First-principles data

Q: What does DFT (r2SCAN) give for Ti8BiSb2 (No. 12)?
A: The size of the Sb NMR quadrupolar coupling C_Q is 65.4 MHz and the highest nuclear quadrupole resonance frequency of antimony is 19.5 MHz.